Computed values

Compound & Symmetry & Method & V/N [Å^3/atom] \\
\hline
monoclinic TiPd$_{2}$Cu$_{4}$ & C2/m, #12 & BEEF-vdW & 13.8 \\